Simulation summary

crystal; theory; remark; result
Ta(100) with a Si₂N₂O(010) overlayer; r2SCAN+rVV10; this method missed its lab check; out-of-plane static dielectric constant of the film 6.13
Cu(001)–scheelite-type LiYF₄(101) interface; r2SCAN+rVV10; this method failed a lab check: a work of adhesion's change between two substrates; "interfacial work of separation 0.48 J/m2; work of adhesion (capped at twice the metal surface energy) 0.48 J/m2; contact angle 140 deg"
ErZn12 on AlN(000-1); r²SCAN; -; interfacial energy per unit area (γ_int) 1.81 J/m2
LaRh₂/H-terminated diamond(001) metal-semiconductor junction; r²SCAN; -; interfacial energy per unit area (γ_int) 1.38 J/m2